Calculated properties

amorphous In63Sn37 oxide
functional: r2SCAN+rVV10
remark: a learned potential made the glass
electronic dielectric constant ε_el: 4.42
zero-frequency dielectric constant: 15.9

amorphous Ta84Ba16 oxide
functional: r2SCAN+rVV10
remark: a learned potential made the glass
electronic dielectric constant ε_el: 3.93
zero-frequency dielectric constant: 18.0

amorphous Sn64Ga27Mg9 oxide
functional: r2SCAN+rVV10
remark: a learned potential made the glass
electronic dielectric constant ε_el: 4.04
zero-frequency dielectric constant: 13.7

a-Ge0.28Te0.22Se0.07S0.43
functional: r2SCAN+rVV10
remark: a learned potential made the glass
electronic dielectric constant ε_el: 6.51
zero-frequency dielectric constant: 9.61

a-AlHfOxNy (Al:Hf = 62:38, O:N = 81:19)
functional: r2SCAN+rVV10
remark: a learned potential made the glass
electronic dielectric constant ε_el: 3.86
zero-frequency dielectric constant: 13.5

a-La0.5Pb0.5O1.25
functional: r2SCAN+rVV10
remark: a learned potential made the glass; the cells have voids
electronic dielectric constant ε_el: 4.89
zero-frequency dielectric constant: 20.5

amorphous Mg50Si50 oxynitride with 40% N
functional: r2SCAN+rVV10
remark: a learned potential made the glass
electronic dielectric constant ε_el: 3.18
zero-frequency dielectric constant: 8.97

a-Ge0.72Si0.15Bi0.13O1.935
functional: r2SCAN+rVV10
remark: a learned potential made the glass; the cells have voids
electronic dielectric constant ε_el: 2.76
zero-frequency dielectric constant: 6.30